At the HSEsol level, the (110) face of cubic RuCoGaGe (ruthenium cobalt gallium germanide) (F-43m, #216) (t_film = 10.4 Å) shows a calculated energy gap of 0.0 eV.
At the BEEF-vdW level, N on the O site (site 4 of 5) in triclinic As1 Fe1 H1 Li1 O5 (P-1, #2) (1 in every 20 substituted) (remark: not the ground state; doubtful: the moment doesn't fit the electron count, so bands are partly filled on this k-mesh) shows a total magnetic moment per cell of 17.79 Bohr magnetons and a maximum spin magnetic moment on a single atom of 4.063 Bohr magnetons.